A pair made of an Al-for-Zn substitution and a Zn vacancy defect (Al<sub>Zn</sub>–Vac<sub>Zn</sub>) in ZnO (charge 0, spin 1/2, about C1 symmetry, nucleus: Zn with 4 O at 1.93 to 2.01 Å, 2.01 Å from the atom with the most spin) was studied in PBEsol on HSE06 geometries (remark: the isotropic part lacks core polarization), where its isotropic ⁶⁷Zn hyperfine coupling a equals -12.8 MHz and its axial ⁶⁷Zn hyperfine coupling b (A∥ = a + 2b) equals 2.49 MHz.